DFT-LDA predicts that ZnCu₃S₄ in P4̄3m, cubic (remark: doubtful) has a mixing energy relative to ZnS and CuS in the F4̄3m structure of 33.70 meV atom⁻¹.